DFT results

With DFT-r2SCAN, we obtain for In substituting for Ag in Ru2NiAg [Cmmm] (1 in 9) a cell parameter a of 5.130 Å, a b-axis lattice constant of 8.124 Å, a unit cell dimension c of 2.643 Å, a doped-site bond distance d<sub>avg</sub>, averaged over the 12 nearest neighbours of 2.717 Å and a relative variation of the volume per atom of 0.666 %. With DFT-r2SCAN, we obtain for a Pt substitutional on Si in CaF2-type nickel disilicide (1-in-32 replacement) a cell parameter a of 5.385 Å, a doped-site bond distance d<sub>avg</sub>, averaged over the 4 nearest neighbours of 2.573 Å and a relative variation of the volume per atom of 0.305 %. With r2SCAN+SOC, we obtain for monoclinic Zr<sub>4</sub>Mo<sub>4</sub>Si<sub>3</sub>Ge [Pm] (remark: doubtful: it includes the strain energy of another functional's geometry) a formation energy of -0.74 eV/atom. Calculations on Zn3STeSe [Cc] with DFT-r2SCAN yield a formation energy of -0.77 eV/atom. With DFT-PBEsol, we obtain for an Al substitutional on Ni in tetragonal ZrNi<sub>2</sub>Si<sub>2</sub> [I4/mmm] (1-in-10 replacement) an average DOS within approximately ±0.4 eV of the Fermi level of 0.478 states/eV per atom. Calculations on the (110) facet of cubic Rb<sub>2</sub>KCoH<sub>6</sub> [Fm-3m] (5.9 Å thick layer) with PET-OMat-S+D3(BJ) (machine-learned potential) yield a surface energy γ of 0.44 J m⁻². With r2SCAN+rVV10, we obtain for tetragonal LaNiRhSn<sub>2</sub> [P4/nmm] a formation energy of -0.74 eV/atom. With DFT-r2SCAN, we obtain for a neutral Hf-on-Zr antisite (site 2 of 3) in tetragonal HfZr<sub>3</sub>NbN<sub>5</sub> [I4mm] (cell size N<sub>atoms</sub> = 50) (remark: doubtful) an average DOS within approximately ±0.4 eV of the Fermi level of 0.341 states/eV per atom. Calculations on hexagonal Zr<sub>3</sub>PdNiCuAl<sub>3</sub> [P-6] with HISS+SOC yield an average DOS within approximately ±0.4 eV of the Fermi level of 0.430 states/eV per atom. Calculations on the (100) facet of tetragonal NbMoN [P4/nmm] (7.7 Å thick layer) with HISS yield a theoretical band gap of 0.00 eV. With DFT (LDA), we obtain for a neutral Rh-on-Al antisite (site 5 of 6) in trigonal Ir<sub>3</sub>RhAl<sub>6</sub> [P3m1] (supercell size: 30 atoms, reference: pure elements) (remark: doubtful: it includes the strain energy of another functional's geometry) a defect formation enthalpy ΔH<sub>f</sub> of 2.31 eV. With DFT (LDA), we obtain for the (11-20) facet of rhombohedral lead metastannate (PbSnO<sub>3</sub>) [R-3] (10.9 Å thick layer) (remark: doubtful: it includes the strain energy of another functional's geometry) a surface energy γ of 0.81 J m⁻².